Calculated properties

Compound & System & Functional & Remark & Segregation energy from its most stable form, off the lattice sites beside an empty Si site, in bulk TiSi2 (negative if bound) [eV] \\
\hline
C substituting for Si at the coincidence interface of C54 TiSi$_2$(001) with two sheets of graphene & substituting on the most compressed Si site, one solute atom per 0.59 nm², matched at 1:4 surface cells, rotated by 0.1°, graphene strained by -2.8% and -3.4%, with a the shortest axis and c the longest & r2SCAN+rVV10 & not checked against measurements; an idealized interface, with no sites tried inside the graphene & -0.44 \\